First-principles data

Task: estimate the LAK with a full core hole on r2SCAN geometries result for an O atom (neighbours Ga at 1.90 Å (which has 4 O), In at 2.20 Å (7 O), In at 2.21 Å (6 O), In at 2.57 Å (6 O); 3.27 Å from the defect) at an O vacancy (charge 0; the missing O was bonded to 2 Ga and 1 Zn; nearest metals Ga at 1.4 Å, Zn at 1.4 Å, Ga at 2.1 Å, Zn at 3.5 Å and Zn at 3.6 Å) in amorphous InGaZnO4 (cooled at 3 K/ps) (remark: such values missed their lab check; a learned potential made the glass).
Answer: O K-edge absorption onset shift relative to the same atom without the defect -0.15 eV and shift in the center of gravity of the O K-edge absorption relative to the same atom without the defect 0.08 eV